gaseous CH3CHCHC(CH3)O, 10 Pa in 100 Pa of N2 by unimolecular rate theory on PBE0-D3(BJ) (remark: the same calculation in ωB97M-V missed its lab check on main-group rates; faster routes may be missing) → log10 of the upper-bound overall first-order rate of one-step unimolecular decomposition in s⁻¹ at 100 °C -28.2, log10 of the upper-bound overall first-order rate of one-step unimolecular decomposition in s⁻¹ at 200 °C -18.2, log10 of the upper-bound overall first-order rate of one-step unimolecular decomposition in s⁻¹ at 300 °C -11.6, log10 of the upper-bound overall first-order rate of one-step unimolecular decomposition in s⁻¹ at 400 °C -7.0, temperature where the upper bound to the summed rate of one-step unimolecular decomposition pathways equals 0.01 s⁻¹ 560 °C
H interstitial close to the Si(110)/SiO2 interface, 0.0 Å into the Si from interface 2, bonded to 1 O at charge +1, bonded to 1 Si at charge -1 by HSE06 (remark: one site in one model; a charge may be bound only by the small cell; its depth differs with its charge; this method missed its lab check) → effective electron correlation energy, U_eff, of the defect in charge state 0 -0.59 eV
a-Al2O3 slab with 7.2 surface OH per nm², reaction O-[C3H9Si]* + Mo(NMe2)4 → O-Mo(NMe2)3* + [C3H9Si]NMe2 (Mo(NMe2)4 = tetrakis(dimethylamido)molybdenum) at a full inhibitor layer of (dimethylamino)trimethylsilane (bound by SiMe3(NMe2) + H* → SiC3H9* + C2H7N; 2.7 per nm²), less one molecule per cell,, 1.11 nm² cell by rev-vdW-DF2//r2SCAN+rVV10 (remark: not checked against measurements; one patch of a glass that a learned potential made; the slab has a lower form) → ΔE_rxn (separated reactants → adsorbed products) 0.08 eV
reaction between adsorbed TiCl4 and adsorbed H giving adsorbed TiCl3 and adsorbed HCl on Si-terminated C49-TiSi2(021) (indexed with a < c < b) by harmonic transition-state theory on RPBE//rev-vdW-DF2 (remark: the path may rise further; only an estimate, as no saddle converged) → lg(kf/s⁻¹) at 200 °C, site-normalised, unit coverages 2.3, lg(kf/s⁻¹) at 300 °C, site-normalised, unit coverages 4.2, lg(kf/s⁻¹) at 400 °C, site-normalised, unit coverages 5.6
gas-phase reaction [Ba(NEtMe)2]2 → 2 Ba(NEtMe)2 by PBE0-D3(BJ) (remark: not checked against measurements) → heat of dissociation at 298 K 201.7 kJ/mol, reaction entropy at 298 K and 1 bar 214 J/(mol K)
gaseous GaMe3(AsH3), name: (arsine)trimethylgallium by binary-encounter-Bethe (BEB) theory on Hartree-Fock orbitals with an ωB97M-V threshold (remark: not checked against measurements) → total electron ionization cross section at 10 eV 0.291 Å², total electron ionization cross section at 12 eV 1.10 Å², total electron ionization cross section at 15 eV 2.73 Å², total electron ionization cross section at 20 eV 7.08 Å², total electron ionization cross section at 30 eV 12.6 Å², total electron ionization cross section at 50 eV 16.9 Å²
a-SiO2 slab with 4.1 surface OH per nm², reaction O-[C4H12NSi]* + Ru(acac)3 → O-Ru(acac)2* + [C4H12NSi]acac (Ru(acac)3 = tris(acetylacetonato)ruthenium) at a full inhibitor layer of bis(dimethylamino)dimethylsilane (bound by SiMe2(NMe2)2 + H* → SiC4H12N* + C2H7N; 2.1 per nm²), less one molecule per cell,, 1.45 nm² cell by rev-vdW-DF2//r2SCAN+rVV10 (remark: not checked against measurements; one patch of a glass that a learned potential made; the reference layer relaxed to a lower form; the slab has a lower form) → transition-state energy referenced to the reactants at infinite separation 2.49 eV, activation barrier relative to the adsorbed state 3.58 eV, ΔE_rxn (separated reactants → adsorbed products) 1.34 eV, reaction energy from the separated reactants to the separated products 1.70 eV
pair of neutral Cd and La atoms in vacuum, lowest electronic state found, spin-unrestricted by scalar-relativistic r2SCAN → Nα − Nβ at R = 2.8 Å 3, Nα − Nβ at R = 3 Å 3
Sr-doped rock-salt MgO (8 Sr replacing Mg in 16 formula units), one quasi-random cell, stress-free, space group P1, pseudocubic axes a ≤ b ≤ c by PBEsol (remark: not checked against measurements) → cell parameter a 4.647 Å, unit cell parameter b 4.843 Å, c-axis length 5.007 Å, unit-cell volume per formula unit (V/Z) 28.15 Å³, largest deviation of α, β or γ from 90° 1.5 °
the sixth transition state in the aqueous cleavage of the Si-N bond of Si(NH2)2(OH)-NHSiH3 (a cluster model of silicon nitride) by water (helped by acetic acid), 3 further explicit waters, etchant at 1 mol/L, associative path; at this point: 2 H transfers by ωB97M-V/SMD//B3LYP-D4 → Si(central)–N(leaving) Wiberg index 0.53, charge of the central Si in Knizia's intrinsic atomic orbital scheme 1.76 e, q_IAO(leaving N) -1.05 e
low-density a-InGaZnO4 (ρ = 4.75 g/cm³), Zn atom (bonded to 4 O; 3.30 Å from the defect) at an O vacancy holding one H (charge -1; as H on metal; the missing O was bonded to 2 In and 1 Ga; nearest metals Ga at 1.9 Å, In at 2.0 Å, In at 2.2 Å, Zn at 3.3 Å and Zn at 3.4 Å) by r2SCAN (remark: not checked against measurements; a learned potential made the glass; the structure isn't a minimum in HSE06; metals trap two of the electrons, and in HSE06 such forms are almost never as stable as charge +1; without the cell's charged background, about 0.2 eV higher per unit of positive charge; with the core hole its sign may differ) → initial-state Zn 1s core-level binding energy shift relative to the Zn average in the defect-free film 0.34 eV, Zn 1s binding energy shift in the initial-state approximation, relative to the same atom without the defect 0.13 eV
amorphous In-Ga-Zn-O (In:Ga:Zn = 4:1:1), O atom (bonded to 3 In and 1 Ga; 3.36 Å from the defect) at interstitial H (charge -1; as a hydroxyl; nearest metals In at 2.4 Å, In at 2.5 Å, In at 2.8 Å, In at 2.9 Å and In at 2.9 Å) by r2SCAN (remark: such values missed their lab check; a learned potential made the glass; it may ionize in a larger cell; metals trap two of the electrons, and in HSE06 such forms are almost never as stable as charge +1; includes a lasting rearrangement of the glass) → ¹⁷O QCC (C_Q) 1.15 MHz, asymmetry parameter η of the electric field gradient tensor 0.88
F-for-O substitution in amorphous In-Zn oxide with 1 In to every 1 Zn, at an O site originally bonded to Zn at 1.95 Å, In at 2.07 Å, Zn at 2.08 Å, In at 2.14 Å, Fermi level at the conduction band minimum, against ½F2 and ½O2 by DD-PBE0 (remark: a learned potential made the glass; not checked against measurements; one site in one model; the ion has left its site, so it's more like an interstitial near a neutral vacancy) → formation energy of the defect in the -1 charge state 1.33 eV
gas-phase reaction Hf(nPr)(OMe)3 → HfH(OMe)3 + propene by PBE0-D3(BJ) (remark: not checked against measurements) → ΔH_298K for the reaction 116.8 kJ/mol, reaction entropy at 298 K and 1 bar 159 J/(mol K)
CuSe2 (Pnnm), r2SCAN structure, axes c < a < b by r2SCAN + spin-orbit coupling + Boltzmann transport with a constant mean free path (remark: not checked against measurements) → orbital contribution to the transverse MR ratio (3-axis avg., B·λ = 100 T·nm) 0.62 %, orbital contribution to the transverse MR ratio (3-axis avg., B·λ = 1000 T·nm) 18 %, orbital LMR at B × MFP = 100 T nm (mean of three axes) 0.20 %, orbital LMR at B × MFP = 1000 T nm (mean of three axes) 6.8 %
(Mg, Mo)-codoped w-GaN with Mg on 6.25% and Mo on 2.08% of cation sites, stress-free, one quasi-random Ga44Mg3MoN48 cell by LDA (remark: the same calculation in r2SCAN+rVV10 missed its lab check) → ε∞ perpendicular to c 5.92, electronic dielectric constant along [0001] 6.18
InSb (F-43m), B on In's site at the intrinsic stacking fault on (111), charge 0 by HSE06 on r2SCAN geometries (VASP) (remark: not checked against measurements; the reference site may not be converged) → segregation energy at the site closest to the fault plane (negative = bound) 0.035 eV, minimum segregation energy among sites near the fault, negative if attractive 0.001 eV
amorphous Si3N4 slab terminated by NH2 (4.3 nm⁻²) and NH (4.3 nm⁻²), surface N atom (bonded to 2 H and Si, and to Al of the adsorbate; 0.9 Å below the adsorbate-free surface's top heavy atom) beside intact adsorbed AlMe2(OiPr), coverage 0.86 per nm² by r2SCAN on r2SCAN+rVV10 geometries (remark: one small patch, and a learned potential made the glass; the surface is metastable, as it has a lower form) → atoms-in-molecules (AIM) charge on N in the ground state -1.70 e, Bader charge on core-ionised N, counting the hole's positive charge -1.50 e
La substituting for Ti in a TiN(001)/monoclinic HfO2(010)/TiN(001) stack carrying 3.7 extra O atoms per nm², in the electrode's outer plane at interface 1, at a site bonded to 5 N + 1 O, 9.4×10¹³ per cm² by PBEsol (remark: one site in one model; not checked against measurements) → defect formation energy at the Fermi energy of the electrode relative to double-hcp lanthanum and hcp titanium 1.60 eV
a-HfO2 slab with 6.7 surface OH per nm², reaction MoO2Cl2 → MoO2Cl* + Cl* at a full inhibitor layer of acetylacetone (enol) (bound by Hacac + OH* → C5H7O2* + H2O; 3.3 per nm²), less one molecule per cell,, 1.19 nm² cell by r2SCAN+rVV10 (remark: not checked against measurements; from a constrained structure, not a true saddle; one patch of a glass that a learned potential made; the top may be a constrained point on the way into the layer) → transition-state energy referenced to the reactants at infinite separation 0.05 eV, ΔE‡ shift of the TS level by the inhibitor (inhibited − uninhibited, best site on each) 1.79 eV
gaseous RuF2(CO)4, name: tetracarbonyldifluororuthenium by PBE0-D3(BJ)//ωB97X-D3(BJ) (remark: not checked against measurements) → vertical ionization potential 9.79 eV, AIE 9.32 eV, vertical electron affinity (VEA) 0.91 eV, adiabatic electron affinity (AEA) with the anion as a loose complex of fragments 1.65 eV, E(neutral) − E(anion) at the optimised anion geometry (weakly bound fragments) 3.20 eV
O_i defect in amorphous In-Ga-Zn oxide, cation ratio In:Ga:Zn = 3:1:1, at a site where it rests at charge 0 as a peroxide ion, with O bonded to Ga at 1.95 Å, Zn at 2.14 Å, In at 2.30 Å, and O bonded to Zn at 2.09 Å, In at 2.26 Å, In at 2.43 Å, Fermi level at the conduction band minimum, against ½O2 by HISS (remark: a learned potential made the glass; not checked against measurements, and a related check on crystals missed; one site in one model; includes a lasting rearrangement of the glass) → formation energy of the defect in the -2 charge state -1.56 eV
tetragonal P42/nmc Hf0.25Zr0.75O2 with Ge substituting 6.25% of the cations, stress-free, one quasi-random Zr23Hf7Ge2O64 cell by PBEsol (remark: the same calculation in r2SCAN+rVV10 missed its lab check) → energy difference from the polar Pca2_1 phase, E − E(Pca2_1) -5.2 meV per formula unit
Si0.5Ge0.5(100) 2×1 with a single H bonded to each dimer atom, etch step (*Ge)2(*SiH)GeH + H2O2(g) → (*Ge)(*SiH)GeH(OH) + *Ge(OH) (H2O2 breaking the Ge-Ge back bond), 1.22 nm² cell by rev-vdW-DF2//r2SCAN+rVV10 (remark: not checked against measurements; one random arrangement of the alloy) → pre-reaction adsorption energy, negative for a bound state -0.27 eV, lowest reaction energy found among the sites, separated reactants to product -2.77 eV
hexagonal La2O3 (P-3m1), Si on La's site by r2SCAN with HSE06 band edges (remark: r2SCAN misplaces the host's 4f levels; a charge may not be stable; the host's gap may be too narrow; this method missed its lab check) → (+/-) charge transition level above the VBM 4.62 eV, (+/-) charge transition level below the CBM 0.66 eV
amorphous In-Ga-Zn-O (In:Ga:Zn = 5:1:6), O atom (neighbours Zn at 2.00 Å (which has 5 O), In at 2.16 Å (6 O), In at 2.20 Å (6 O), In at 2.21 Å (6 O); 3.61 Å from the defect) at an O vacancy holding one H (charge -1; as H on metal; the missing O was bonded to 4 In; nearest metals In at 1.7 Å, In at 2.2 Å, In at 2.3 Å, In at 2.6 Å and In at 3.7 Å) by HSE06 ΔSCF on r2SCAN geometries (remark: not checked against measurements; a learned potential made the glass; it may ionize in a larger cell; metals trap two of the electrons, and in HSE06 such forms are almost never as stable as charge +1; without the cell's charged background, about 0.2 eV higher per unit of positive charge) → ΔEB(O 1s) with respect to the pristine-film O average -0.56 eV
[Ti(OH)(H2O)5]²⁺ dissolved in water, octahedral, doublet by ωB97M-V/SMD//B3LYP-D4 with no outer waters → E_HOMO -8.964 eV, LUMO energy level (E_LUMO, potentially a diffuse state) 0.325 eV, solvation free energy (continuum model) -974.2 kJ/mol, total dipole moment (COM origin) 11.04 D
amorphous In-Ga-Zn oxide (In:Ga:Zn = 1:2:1), O atom (neighbours Ga at 1.83 Å (which has 4 O), Ga at 2.02 Å (5 O), In at 2.29 Å (5 O), In at 2.49 Å (5 O); 2.78 Å from the defect) at an O vacancy holding two H (charge 0; as two H on metals; the missing O was bonded to 3 In; nearest metals In at 2.1 Å, In at 2.1 Å, In at 2.1 Å, Ga at 3.2 Å and Zn at 3.7 Å) by r2SCAN (remark: such values missed their lab check; a learned potential made the glass) → ¹⁷O QCC (C_Q) -2.96 MHz, asymmetry parameter η of the electric field gradient tensor 0.12
the aqueous conversion of [Sc(NH3)(H2O)7]³⁺ (square antiprismatic, singlet) to [Sc(NH3)(H2O)6]³⁺ (capped trigonal prismatic, singlet), balanced by liquid water by LC-ωPBE-D3(BJ)/SMD//B3LYP-D4 with no outer waters (remark: not checked against measurements) → ΔG° at 25 °C -13.3 kJ/mol
gaseous MnI(CO)2, name: dicarbonyliodomanganese by CCSD(T)//ωB97X-D3(BJ) (remark: not checked against measurements) → vertical ionization potential 7.16 eV, AIE 6.77 eV, EA_adiab 1.85 eV
layered hexagonal (held flat) AlN with Mg on 25% of the cation sites and Ta on 12.5% of the cation sites, clamped to the wurtzite phase's (0001) plane at 0% biaxial strain, one quasi-random Al30Mg12Ta6N48 cell by r2SCAN+rVV10 (remark: not checked against measurements) → ΔE vs. wurtzite film 225.8 meV per formula unit
bare (100)-oriented silicon surface with asymmetric dimers in a primitive (2×2) pattern, C atom (bonded to 2 H, C and Ga; C-C 1.53 Å, C-Ga 2.00 Å; one of 2 alike) of intact adsorbed GaEt3, coverage 0.85 per nm² by HSE06 ΔSCF on r2SCAN+rVV10 geometries (remark: its lab check passed, but had no case like this; at best metastable, as a reacted form is lower) → C 1s core-level binding energy (CLBE, from the surface's pre-adsorption vacuum level, aligned to one measured peak) 288.02 eV